crystal  symmetry  case  theory  remark  result
(0001) Ba₃Sr₃Ca surface  P6₃/m  thickness t = 10.3 Å  vdW-DF-cx  -  theoretical Eg 0.0 eV
Sr3Pd7Si2  C2/m  Ga substituting for Si, 1 in 6  GGA-PBEsol  -  average DOS within approximately ±0.4 eV of the Fermi level 0.389 states/eV per atom
(110) Ag₂Cu₃F₈ surface  C2/m  thickness t = 10.2 Å  PBEsol+U  -  maximum local spin moment 0.753 μ_B
(110) Ir₃PtAl₄ surface  P4/mmm  thickness t = 6.2 Å  r2SCAN+SOC  -  average DOS within approximately ±0.2 eV of the Fermi level 0.537 states/eV per atom
Sc2ZrIn  I4/mmm  -  r²SCAN  -  lattice parameter along the a axis 4.411 angstrom; c-axis lattice parameter 9.346 angstrom; mass density 5.404 g cm⁻³; avg. NN distance rNN 3.119 angstrom; shortest interatomic distance 3.119 angstrom
ScTiNi₄Ga₂  P6̄m2  neutral vacant Ni site (next to 3 Ga, 4 Ni, 3 Sc and 1 Ti), 32-atom supercell, referenced to the pure elements  LAK  doubtful: it includes the strain energy of another functional's geometry  energy of formation 1.0 eV
BaCuP₂O₇  P1̄  neutral vacant O site (site 6 of 7), 44-site supercell  r2SCAN+D3(BJ)  -  net spin magnetisation per cell 4 μ_B; maximum local spin moment 0.738 μ_B
PdNi5  P-62m  (10-10) surface, 7.5 Å film  PBEsol+SOC  -  theoretical Eg 0.0 eV